Computed values

Crystal & Symmetry & System & Functional & Remark & Quadrupole coupling eQVzz/h of ¹¹⁵In [MHz] \\
\hline
InGaZnO$_4$ (indium gallium zinc oxide) & #10 & hafnium on the indium site adjacent to an indium vacancy defect (Hf$_\text{In}$–Vac$_\text{In}$), Ga and Zn ordered in rows, charge -1, spin 1/2, on the In site with 6 O at a mean 2.19 Å and the In site with 6 O at a mean 2.19 Å, about C1 symmetry, nucleus: In with 6 O at 2.13 to 2.21 Å, 5.06 Å from the atom with the most spin & DD-PBE0 on HSE06 geometries & the sign means little, as η is near 1 & 154 \\